compound; space group; case; method; result
intermetallic NbW₄Mo; P3m1; -; r²SCAN; "a-axis lattice constant 4.508 Å; c 5.503 Å; volumetric mass density 15.85 g/cc; mean nearest-neighbour (NN) spacing 2.742 Å; separation of the closest pair of atoms 2.736 Å"
ZrMn2Pd9; P4/mmm; Ag substituting for Pd (site 4 of 4), 1 in 18; GGA-PBEsol; "a-axis lattice constant 3.902 Å; c 11.71 Å; average nearest-neighbor distance at the 12-coordinate dopant site 2.792 Å; change in average atomic volume 0.675 %"
Mg5Ag5Zn2; C2/m; -; r²SCAN; "a-axis lattice constant 7.953 Å; unit-cell edge length b 4.576 Å; c 12.21 Å"
WGe₂ (tungsten germanide); I4/mmm; substitutional Ta impurity at the W site (Ta_W), substituted fraction x = 1/9; r²SCAN; "a-axis lattice constant 3.329 Å; c 8.208 Å; average nearest-neighbor distance at the 10-coordinate dopant site 2.730 Å; change in average atomic volume 0.673 %"
intermetallic TiZn₃; -; film with its surfaces parallel to the (0001) planes, ~8 Å thick; GGA-PBEsol; "a-axis lattice constant 5.537 Å; mean nearest-neighbour (NN) spacing 2.616 Å; thickness between the outermost atoms 6.490 Å"
intermetallic CaIn₆Sn; P4/mmm; -; r²SCAN; "a-axis lattice constant 6.973 Å; c 4.365 Å"
Te₃As₄; C2/m; -; rev-vdW-DF2; "a-axis lattice constant 6.952 Å; unit-cell edge length b 4.014 Å; c 26.29 Å"
intermetallic Ta₁₂MoW₅; Cm; middle impurity pair; r²SCAN; "a-axis lattice constant 13.73 Å; unit-cell edge length b 9.705 Å; c 10.35 Å; minimum Mo–Mo separation 3.244 Å"